| compound | space group | system | method | remark | isotropic hyperfine constant a(²⁹Si) [MHz] | A_dip(²⁹Si) (A∥ = A_iso + 2A_dip) [MHz] |
|---|---|---|---|---|---|---|
| β-silicon carbide | - | nitrogen-boron pair (NC–BC), 3C polytype, charge +1, spin 1/2, about Cs symmetry, nucleus: Si with 3 C at 1.87 to 1.90 Å and 1 B at 1.98 Å, 1.98 Å from the atom with the most spin, mean of 2 alike | DD-PBE0 on HSE06 geometries | the isotropic part lacks core polarization | -16.9 | -15.8 |
| β-silicon nitride | P6₃/m, #176 | oxygen-hafnium pair (ON–HfSi), charge 0, spin 1/2, on the N site with 3 Si at a mean 1.73 Å, about Cs symmetry, nucleus: Si with 4 N at 1.73 to 1.74 Å, 4.64 Å from the atom with the most spin | DD-PBE0 on HSE06 geometries | this charge is never the stable one; the isotropic part lacks core polarization | -43.3 | -2.52 |
| Si (silicon) | - | hydrogen-selenium pair (Hᵢ–Se_{Si}), charge 0, spin 1/2, about C3v symmetry, nucleus: Si with 4 Si at 2.35 to 2.36 Å, 3.76 Å from the atom with the most spin, mean of 6 alike | PBEsol on HSE06 geometries | the cell is far too small for this state; the isotropic part lacks core polarization | -18.6 | -0.77 |
| alpha-quartz silica | P3₂21, #154 | zirconium-sulfur pair (ZrSi–SO), charge -1, spin 1/2, about C1 symmetry, nucleus: Si with 4 O at 1.60 to 1.62 Å, 5.05 Å from the atom with the most spin | PBEsol on HSE06 geometries | the isotropic part lacks core polarization | -21.8 | -0.57 |
| zircon-type hafnium silicate | - | vanadium atom occupying a hafnium lattice site, charge -2, spin 3/2, about C2v symmetry, nucleus: Si with 4 O at 1.60 to 1.64 Å, 3.73 Å from the atom with the most spin, mean of 2 alike | DD-PBE0 on HSE06 geometries | the isotropic part lacks core polarization | -5.12 | -0.47 |
| ZrSiO4 | I41/amd | F on O's site next to Y on Zr's site, charge +1, spin 1/2, about C1 symmetry, nucleus: Si with 4 O at 1.62 to 1.66 Å, 3.03 Å from the atom with the most spin | r2SCAN on HSE06 geometries | the isotropic part lacks core polarization | 13.0 | -0.45 |
| Si2N2O | Cmc21 | C on N's site next to P on Si's site, charge -1, spin 1/2, about C1 symmetry, nucleus: Si with 1 O at 1.63 Å and 3 N at 1.71 to 1.74 Å, 3.0 Å from the atom with the most spin | HSE06 | this charge is never the stable one; the isotropic part lacks core polarization | -26.3 | -1.90 |